First-principles data

rhombohedral BiSb$_3$Te$_6$(11$\bar{2}$0) surface in R3m
functional: r²SCAN+rVV10
surface energy γ: 0.5 J/m²

Ac2O3 in C2/m, (111) surface
functional: PBEsol
surface energy γ: 0.8 J/m²

rhombohedral Ti$_3$ON(2$\bar{1}$$\bar{1}$6) surface in R$\bar{3}$
functional: r²SCAN
surface energy γ: 2.2 J/m²

trigonal Al$_3$In$_3$Sc$_2$S$_{12}$(10$\bar{1}$0) surface in P312
functional: r²SCAN
surface energy γ: 0.3 J/m²

tetragonal Al$_2$GaZn(201) surface in P4/mmm
functional: r²SCAN+rVV10
surface energy γ: 1.0 J/m²

NiPtCr2O6 in R3, (10-14) surface
functional: r²SCAN+U
remark: may be polar
surface energy γ: 1.9 J/m²

Ba2PtIn2As3 in P-6m2, (20-23) surface
functional: r²SCAN+rVV10
surface energy γ: 0.9 J/m²

trigonal In$_{11}$YN$_{12}$(10$\bar{1}$0) surface in P3m1
functional: r²SCAN+rVV10
surface energy γ: 1.7 J/m²

monoclinic SnGeTe$_2$(100) surface in P2$_1$/m
functional: r²SCAN
surface energy γ: 0.2 J/m²

orthorhombic GeSiB$_7$As$_7$(100) surface in Pmm2
functional: r²SCAN
surface energy γ: 1.4 J/m²

rhombohedral PtP$_2$(10$\bar{1}$4) surface in R$\bar{3}$m
functional: r²SCAN+D4
surface energy γ: 1.3 J/m²

orthorhombic Tl$_5$CdZrLu(102) surface in Pmmm
functional: r²SCAN
surface energy γ: 0.6 J/m²

monoclinic Pt$_2$SrGe$_2$(100) surface in P2$_1$/c
functional: r²SCAN
surface energy γ: 1.0 J/m²

CuReO4 in I-4, (123) surface
functional: r²SCAN+U
surface energy γ: 0.2 J/m²

hexagonal W$_2$ScC$_3$(10$\bar{1}$4) surface in P6$_3$/mmc
functional: PBEsol
surface energy γ: 3.1 J/m²

tetragonal Ta$_2$Eu$_3$O$_8$(100) surface in I4$_1$/a
functional: r²SCAN
remark: may be polar
surface energy γ: 0.9 J/m²

trigonal InScNd$_2$O$_6$(11$\bar{2}$0) surface in P31m
functional: r²SCAN+rVV10
surface energy γ: 1.1 J/m²

KAuTe in P63/mmc, (11-22) surface
functional: r²SCAN
surface energy γ: 0.3 J/m²

tetragonal Al$_2$Ga$_3$NdLa$_2$O$_{12}$(101) surface in I4$_1$/acd
functional: r²SCAN
remark: may be polar
surface energy γ: 1.7 J/m²

HfTaAs2 in P-6m2, (11-20) surface
functional: r²SCAN+rVV10
surface energy γ: 1.9 J/m²

tetragonal AuZnCuSiTe$_4$(110) surface in I$\bar{4}$
functional: r²SCAN
remark: may be polar
surface energy γ: 0.3 J/m²

wurtzite ZnS(21$\bar{3}$0) surface
functional: r²SCAN+rVV10
surface energy γ: 0.7 J/m²

orthorhombic GeAs(100) surface in Pbam
functional: r²SCAN
surface energy γ: 0.5 J/m²

TlSiTe3 in R-3, (10-14) surface
functional: r²SCAN
surface energy γ: 0.1 J/m²

orthorhombic Al$_4$Pt$_3$Si$_4$(010) surface in Ibam
functional: r²SCAN
surface energy γ: 1.1 J/m²

cubic NiGe$_2$(111) surface in Fm$\bar{3}$m, nonmagnetic calculation
functional: r²SCAN
surface energy γ: 0.8 J/m²

trigonal BiLi$_6$Te$_2$(11$\bar{2}$1) surface in P$\bar{3}$m1
functional: r²SCAN+D4
surface energy γ: 0.3 J/m²

rhombohedral YLaCS(10$\bar{1}$7) surface in R3m
functional: r²SCAN
surface energy γ: 1.0 J/m²

tetragonal AlCu$_2$LiS$_4$(112) surface in I$\bar{4}$
functional: r²SCAN
surface energy γ: 0.5 J/m²

orthorhombic Hf$_2$MgYN$_4$(001) surface in Imma
functional: r²SCAN
surface energy γ: 1.4 J/m²

cubic Zn$_4$B$_6$O$_{13}$(211) surface in I$\bar{4}$3m
functional: PBEsol
surface energy γ: 1.3 J/m²

BiTa7O19 in P-6c2, (10-10) surface
functional: r²SCAN
surface energy γ: 1.1 J/m²